DD-RSH-CAM gives a Cr_i center in rhombohedral barium titanium oxide a nearest-neighbor Cr-O distance (charge state 0) of 1.96 angstrom.